Simulation summary

mBEEF run on BaCa2Mg2Sn2(10-11) surface (No. 166), slab thickness = 4.3 Å finished: work function = 3.37 eV